DFT results

crystal, symmetry, system, method, ΔV/V0 [%]
TiSnPtSe6, "P312, No. 149", under an applied pressure of 1.5 GPa, r²SCAN+rVV10, -4.694
AlTe, "R3m, No. 160", under an applied pressure of 6 GPa, r²SCAN+D3(BJ), -13.87
Sn3Ge4C, "P3m1, No. 156", under an applied pressure of 3 GPa, r²SCAN, -4.049
Ni5SbTe2, "I4/mmm, No. 139", under an applied pressure of 4 GPa, r²SCAN+rVV10, -6.096